r²SCAN+rVV10 run on Mg/Ir(100) (single adatom) (remark: this method missed its lab check on metal adatoms) finished: adsorption energy relative to the free atom (negative = bound) = -3.911 eV
r²SCAN+rVV10 run on isolated Ta adatom on Au(111) under 3% biaxial compressive strain (remark: this method missed its lab check on metal adatoms; the adatom is only metastable, as it can enter the surface; the adatom is metastable, as it's lower once it enters or rearranges the surface; functionals disagree on its spin) finished: adsorption energy relative to the free atom (negative = bound) = -4.424 eV